Calculated properties

[r²SCAN] a-InGaZnO4, O atom (bonded to 3 In and 1 Zn; 2.94 Å from the defect) at an O vacancy (charge 0; the missing O was bonded to 1 In, 1 Ga and 2 Zn; nearest metals In at 1.7 Å, Ga at 1.7 Å, Zn at 2.4 Å, Zn at 2.8 Å and In at 3.6 Å) (remark: such values missed their lab check; a learned potential made the glass): ¹⁷O quadrupole coupling constant (C_Q) = 1.31 MHz, asymmetry parameter η of the electric field gradient tensor = 0.89